cesium fluoride (110)/lutetium oxide (110)
functional: r2SCAN+rVV10
work of separation per unit area: 0.960 J/m2
d_min (film–substrate): 2.10 Å
interfacial dipole energy: -1.66 eV

copper(001) coating on fluorite-type lead fluoride (111)
functional: r2SCAN+rVV10
equilibrium interface separation deq: 2.09 Å

silicon disulfide (110) covered by silicon(100)
functional: r2SCAN+rVV10 with HSE06 band edges
VBM of Si relative to SiS₂: 1.75 eV
CBM of Si relative to SiS₂: -1.01 eV

barium iodide (100)/sodium fluoride (100)
functional: r2SCAN+rVV10
work of separation per unit area: 0.135 J/m2
d_min (film–substrate): 3.19 Å
interfacial dipole energy: 0.410 eV

2D heterostructure calcium iodide/phosphorene
functional: r2SCAN+rVV10 with HSE06 band edges
CBM of CaI₂ relative to phosphorene: 1.38 eV

Pca21 ZrO2(110) on R-3c PrAlO3(11-20)
functional: r2SCAN+rVV10 with HSE06 band edges
remark: 4f levels left out
VBM of ZrO₂ relative to PrAlO₃: -0.822 eV
CBM of ZrO₂ relative to PrAlO₃: -0.765 eV

lithium chloride (100) covered by cesium tellurium chloride (100)
functional: r2SCAN+rVV10 with HSE06 band edges
VBM of Cs₂TeCl₆ relative to LiCl: 1.84 eV
CBM of Cs₂TeCl₆ relative to LiCl: -2.87 eV

Ni(001) on ZrO2-ended BaZrO3(001) (cubic perovskite structure)
functional: r2SCAN+rVV10 with HSE06 band edges
Schottky barrier height for electrons: 1.75 eV

R-3m PdCoO2(01-12) on Fddd InOF(101)
functional: r2SCAN+rVV10 with HSE06 band edges
remark: this method failed a lab check: a barrier's change between two metals on one substrate
Schottky barrier height for electrons: 0.0494 eV
Schottky barrier height for holes: 3.09 eV

tungsten diselenide (0001) covered by calcium fluoride (111)
functional: r2SCAN+rVV10 with HSE06 band edges
VBM of CaF₂ relative to WSe₂: -4.45 eV
CBM of CaF₂ relative to WSe₂: 3.62 eV

cubic hafnium oxide (111) covered by ruthenium diarsenide (001), coincidence cell 2
functional: r2SCAN+rVV10 with HSE06 band edges
VBM of RuAs₂ relative to HfO₂: 3.14 eV
CBM of RuAs₂ relative to HfO₂: -1.30 eV

CaMg₂As₂(0001)/silver gallium telluride (101)
functional: r2SCAN+rVV10
work of separation per unit area: 0.644 J/m2
d_min (film–substrate): 2.55 Å
interfacial dipole energy: -1.03 eV

ML WSi₂N₄/copper(111)
functional: r2SCAN+rVV10
unrelaxed W_sep: 0.429 J/m2
interfacial separation d_int: 3.20 Å
WF of the contact: 4.95 eV
sheet-induced vacuum level shift: -0.842 eV

Bi4 La2 Zn1 in #115, partner: MgO(001), face: (0 0 1)
functional: a learned potential, on a structure that it relaxed and DFT didn't
MLIP work of adhesion to MgO(001) (MLIP-relaxed structure, no DFT relaxation): 0.38 J/m2

2D heterostructure WTeS/tungsten diselenide
functional: r2SCAN+rVV10
interlayer binding energy: 17.7 meV/Å²
interface spacing: 3.45 Å
interface dipole potential step: 0.0625 eV

Fd-3m NdPt2(100) on I-4 ZnGa2Se4(100)
functional: r2SCAN+rVV10 with HSE06 band edges
remark: this method failed a lab check: a barrier's change between two metals on one substrate; 4f levels left out
Schottky barrier height for electrons: 0.896 eV
Schottky barrier height for holes: 1.53 eV